DFT results

Mn2IrZn2PtAl2 (space group P-4m2) | GGA-PBEsol | density of states within about 0.2 eV of the Fermi level: 0.252 states/eV per atom | spin polarisation near the Fermi level: 53.60 % | largest spin moment on one atom: 3.277 μB